Simulation summary

Compound & Space group & Functional & Result \\
\hline
C14H18Au2Cl4N2 & C2/m & HISS & calculated smallest valence-to-conduction band gap at the same k-point 3.210 eV \\
Sn3Zn2Te5 & R-3m & DFT (PBEsol) & average volume per atom 27.4 A^3/atom \\